A-La2O3, interstitial O (O_{i}), charge -1, spin 1/2, about C2h symmetry, nucleus: La with 7 O at 2.27 to 2.80 Å, 4.89 Å from the atom with the most spin, mean of 4 alike; r²SCAN on HSE06 geometries (remark: this charge is never the stable one; the isotropic part lacks core polarization); A_iso(¹³⁹La): 3.59 MHz; anisotropic ¹³⁹La hyperfine coupling constant b (A∥ = a + 2b): 0.84 MHz